First-principles data

Formula, System, Method, Remark, Length of the O–V bond [Å], r(H···A) as hydrogen-bond acceptor from O–H [Å], Height above the topmost non-hydrogen atom of the adsorbate-free surface [Å]
OH-terminated α-cristobalite SiO2(101) bearing 4.9 single Si–OH groups per square nanometer, "O atom (in C3H8O3V; bonded to V; accepting an H bond from O) of the adsorbed product of the step O-VO(OiPr)2* + H2O → O-VO(OH)(OiPr)* + iPrOH (earlier: VO(OiPr)3 binds at O-H and loses OiPr as iPrOH), surface concentration Γ = 0.61 nm⁻²", r2SCAN+rVV10, the product may have lower forms, 1.60, 1.92, 1.1